Calculations on SrLaCuO4 in Cmmm with PBEsol yield a calculated VBM–CBM gap of 0.00 eV. With PBEsol, we obtain for Cs2NaCoF6 in Fm-3m a net magnetic moment μ of 0.40 μ_B/atom.